When KI5O12 (C2) (start: r²SCAN) is calculated with G₀W₀@r2SCAN, the least direct gap by G0W0 from r2SCAN is 4.67 eV and the excess of the least direct gap over the band gap by G0W0 from r2SCAN is 0.02 eV.
We ran DFT-PBE on PtAl (P-6m2) and found that its volume is 15.3 Å³ per atom.
When BaCaSnS4 (I-4) is calculated with r2SCAN, averaged at 300 K, the mean hole mass is 1.21 mₑ.
We ran r2SCAN+D4 on Hg2SbF7 (Cmcm) and found that its volume is 17.8 Å³ per atom.
We ran PBEsol, at 300 K with vibrations on NaCdBi (F-43m) and found that its volume at 300 K with vibrations by PBEsol is 28.93 Å³ per atom.
When NaBeF3 (P212121) is calculated with r2SCAN+rVV10, the static dielectric constant is 6.2.
We ran DFT-r2SCAN on Mg4ScO4N (I4/m) and found that its density is 3.69 g/cm³, its energy above competing phases is 77 meV/atom and its cohesive energy is 5.44 eV/atom.
We ran DFT-r2SCAN on K2AuP (Cmcm) and found that its electronic permittivity by r2SCAN is 6.31.